C7H8N4S (P21), at 1 GPa
functional: RS-DDH
theoretical minimum direct band gap: 5.022 eV

triclinic PbH₃F₂NOS (P1̄), 0.5 GPa
functional: r²SCAN+D3(BJ)
electron effective mass m*: 0.75 m_e

orthorhombic C₂N₂S₃ (Pnma), 2 GPa
functional: r²SCAN+D3(BJ)
directionally averaged hole effective mass (harmonic mean): 2.131 m_e

rhombohedral Sn₃Si₄C₃ (R3m)
functional: SCAN+rVV10
remark: doubtful
density of electronic states g(E) within roughly 0.2 eV on either side of the Fermi level: 0.138 states/eV per atom

tetragonal CrCu₂Se₄ (P4̄2m)
functional: hybrid DFT (HSE06)
theoretical VBM–CBM gap: 0.77 eV

tetragonal TiNa₂FCl₄ (P4/mmm)
functional: hybrid DFT (HSE06)
maximum spin magnetic moment on a single atom: 0.881 μ_B

orthorhombic IrPd₃Co₄ (Immm)
functional: DFT (r2SCAN)
magnetic moment per atom: 1.21 μ_B/atom

rhombohedral Cd₂Sn₃SeTe₄ (R3m), in the Sn₃Zn₂SeTe₄ lattice
functional: DFT-PBEsol
theoretical VBM–CBM gap: 0.00 eV

hexagonal PdYbAs (P6̄2m), 2 GPa
functional: hybrid DFT (HSE06)
remark: 4f levels left out
theoretical VBM–CBM gap: 0.00 eV

rhombohedral YAgPo₂ (R3̄m)
functional: PET-MAD-S 1.6 (machine-learned potential)
single-crystal elastic constant C11: 65.43 GPa
single-crystal elastic constant C12: 33.80 GPa
single-crystal elastic constant C13: 32.02 GPa
single-crystal elastic constant C33: 56.89 GPa
single-crystal elastic constant C44: -8.77 GPa

monoclinic Cd₃Sn₂STe₄ (C2/m), in the Sn₂Ge₃STe₄ lattice
functional: vdW-DF-C09
density of electronic states g(E) within roughly 0.2 eV on either side of the Fermi level: 0.197 states/eV per atom

tetragonal AlPd₃Mn₂ (P4mm)
functional: mBEEF
magnetic moment per atom: 1.42 μ_B/atom

tetragonal Cu₄Ni₃Rh (I4/mmm), 15 GPa
functional: DFT (r2SCAN)
unit cell dimension a: 3.485 angstrom
lattice parameter c: 14.10 angstrom
density: 10.34 g/cm³
⟨d_NN⟩: 2.438 angstrom
shortest Cu–X distance (X in the first shell): 2.430 angstrom
maximum first-shell bond length around copper: 2.525 angstrom

C24H16F4I2N2 (P-1), -1.2% uniaxial strain along [010]
functional: RS-DDH
remark: doubtful: the cells may differ in a second way, such as a distortion that only some of them made, so their differences needn't come from the stated change
theoretical minimum direct band gap: 5.547 eV

rhombohedral Al₂AgBa (R3̄m)
functional: DFT-PBEsol
V/N: 26.0 A^3/atom

Fe5Al2Si (Fmmm)
functional: DFT-PBEsol
formation energy from the elements: -0.41 eV/atom

orthorhombic NbMoS₄ (Pmmn)
functional: r²SCAN+D3(BJ)
density of electronic states g(E) within roughly 0.4 eV on either side of the Fermi level: 0.482 states/eV per atom
Voigt–Reuss–Hill shear modulus: 33.69 GPa
modulus of elasticity (Hill average): 84.35 GPa
Poisson's ratio (Hill): 0.252

monoclinic PdGeSe₄ (P2/m)
functional: r²SCAN+D3(BJ)
V/N: 22.4 A^3/atom

orthorhombic Si₂CN₄ (Aea2), -1.5% biaxial strain parallel to (010)
functional: DFT-PBEsol
electron effective mass m*: 1.05 m_e

orthorhombic Tl₂BeSiTe₄ (Fmm2)
functional: PET-OMat-S (machine-learned potential)
formation energy from the elements: -0.24 eV/atom

MgAlInS2Te2 (C2), on the lattice of CdAlInS2Te2
functional: mBJ
remark: doubtful
directionally averaged hole effective mass (harmonic mean): 0.755 m_e

orthorhombic CuSr₂F₆ (Cmce)
functional: LDA+U
theoretical VBM–CBM gap: 3.12 eV

triclinic Ta₆S (P1̄)
functional: DFT-PBEsol
formation energy from the elements: -0.32 eV/atom

tetragonal Hg₂Pb₃S₄Se (I4̄m2)
functional: DFT (LDA)
remark: doubtful
directionally averaged hole effective mass (harmonic mean): 0.786 m_e

trigonal BiMgAu (P3m1)
functional: MACE-MPA-0 (machine-learned potential)
Voigt–Reuss–Hill shear modulus: 8.13 GPa
modulus of elasticity (Hill average): 23.04 GPa
single-crystal elastic constant C11: 80.94 GPa
single-crystal elastic constant C12: 40.81 GPa
single-crystal elastic constant C13: 34.26 GPa
single-crystal elastic constant C33: 49.36 GPa

tetragonal Zn₃Ni₄Fe (P4/mmm)
functional: DFT (r2SCAN)
density of electronic states g(E) within roughly 0.2 eV on either side of the Fermi level: 0.500 states/eV per atom
spin polarisation of the electronic states near the Fermi level: -40.00 %
maximum spin magnetic moment on a single atom: 3.019 μ_B

cubic Cu₄RhTa (F4̄3m)
functional: optB86b-vdW
V/N: 12.7 A^3/atom

MgPd5Ga2 (I4/mmm)
functional: DFT-PBEsol
remark: without LO-TO splitting
highest phonon wavenumber at q = 0 (without LO–TO splitting): 258 1/cm

MgTi3Ni4 (R-3m)
functional: DFT-PBEsol
V/N: 13.3 A^3/atom

triclinic Ag₁₂PtNi (P1̄)
functional: DFT (r2SCAN)
density: 11.07 g/cm³
⟨d_NN⟩: 2.796 angstrom
unit cell dimension a: 4.963 angstrom
b lattice parameter: 5.731 angstrom
lattice parameter c: 9.019 angstrom
average nearest-neighbor distance at the 12-coordinate Ag site: 2.870 angstrom

orthorhombic SnSc₄Se₃ (Cmmm)
functional: DFT (r2SCAN)
V/N: 21.7 A^3/atom

trigonal Zn₅CdSSe₅ (P3m1), -0.8% strain applied along the [112̄0] axis
functional: hybrid DFT (HSE06)
V/N: 23.4 A^3/atom